r2SCAN+rVV10 gives the etch step (*O)2Si(OH)2 + H2O(g) → (*O)Si(OH)3 + *OH (H2O breaking the Si-O back bond, with a neighbouring group of the surface as the proton's relay; once the site has reacted with 1 H2O) on α-quartz SiO2(10-10) at 7.6 vicinal silanol groups/nm² (cell area 1.31 nm²) a Si-O distance at the transition state (a bond that the reaction forms) of 1.76 Å, a O-H distance at the transition state (a bond that the reaction forms, shorter of two) of 1.21 Å, a O-H distance at the transition state (a bond that the reaction forms, longer of two) of 1.56 Å, a O-H distance at the transition state (a bond that the reaction breaks, shorter of two) of 1.02 Å, a O-H distance at the transition state (a bond that the reaction breaks, longer of two) of 1.28 Å and a Si-O distance at the transition state (a bond that the reaction breaks) of 1.90 Å. rev-vdW-DF2 gives the reaction Pt(acac)2(g) + 3/4 Zn(C2H5)2(g) → Pt(s) + 3/4 Zn(g) + 7/4 Hacac(g) + 15/8 C2H4(g) + 1/2 CO(g) (Hacac: acetylacetone (enol), acac: acetylacetonate) (remark: this method missed its lab check, putting depositions too far uphill) an electronic reaction energy of 0.83 eV, a reaction free energy with each gas at 1 bar (200 °C) of -1.61 eV, a reaction free energy with each gas at 1 bar (300 °C) of -2.08 eV and a reaction free energy with each gas at 1 bar (400 °C) of -2.53 eV. rev-vdW-DF2 gives CH2CHCH* → CHCHCH* + H* on Al/Cu-terminated θ-CuAl2(101) (remark: the surface itself rearranges) a C-H distance in the transition state (breaking bond) of 1.72 Å, a magnitude of the transition state's imaginary frequency (rigid slab) of 1030 cm-1, a net Bader charge on the adsorbate in the transition state of -1.64 e and a zero-point correction to the forward barrier of -0.16 eV. HISS gives the Cl dopant at the O site of amorphous Ga-Zn-O with cation ratio Ga:Zn = 5:1 (mean value over the sites) (remark: a learned potential made the glass; not checked against measurements) a reaction energy of filling the O vacancy (negative if favourable) (from ½Cl2, charge 0 when empty and +1 when filled, Fermi level at the conduction band minimum) of -0.17 eV. HSE06 (relaxed in HSE06) gives F on O's site in amorphous In2O3 (at an O site originally bonded to In at 2.12 Å, In at 2.15 Å, In at 2.17 Å, In at 2.47 Å) (remark: a learned potential made the glass; not checked against measurements; one site in one model; includes a lasting rearrangement of the glass) a Fermi level, counted upwards from the conduction band minimum, at which the ion takes two electrons and parts into a neutral O vacancy and a distant ion (charge +1) of 0.78 eV. rev-vdW-DF2 gives the band of the antisymmetric N-C stretch of CH3 bonded to N (mixed with the rock of CH3 bonded to N; the lower in wavenumber of 2 such; one mode per cell) at the reacting site after the step N-H* + Hf(NMe2)4 → N-Hf(NMe2)3* + HNMe2 on AlN(10-10), with one NH2 on each top Al and one H on each top N (0.9 nm² cell) (remark: not checked against measurements; the product may have lower forms) an infrared intensity (per cell, field normal to the surface) of 0.8 km/mol. r2SCAN-D4/SMD//B3LYP-D4 gives Si–Ge bond cleavage in SiH2(GeH3)-GeH3 (a cluster model of SiGe) by F⁻ in aqueous solution (with 2 extra explicit water molecules and 1 M etchant, via an associative route) (remark: this method missed its lab check; ωB97M-V's barriers for Ge and SiGe are far above those from measured etch rates) a Gibbs energy barrier at 25 °C (largest rise from the reactants or any minimum reached first) of 60.3 kJ/mol and a log10 of the Eyring rate per bond in s⁻¹ (25 °C, 1 mol/L of etchant) of 2.2. HSE06 on r2SCAN geometries gives a Ga atom (bonded to 5 O; 3.38 Å from the defect) at an O vacancy holding one H (charge +1; as H on metal; the missing O was bonded to 2 In and 2 Ga; nearest metals Ga at 1.8 Å, In at 2.2 Å, Ga at 2.3 Å, In at 2.4 Å and Ga at 3.4 Å) in amorphous In-Ga oxide (In:Ga = 2:1) (remark: such values missed their lab check; a learned potential made the glass; the structure isn't a minimum in HSE06) a quadrupole coupling C_Q of ⁷¹Ga of 8.6 MHz.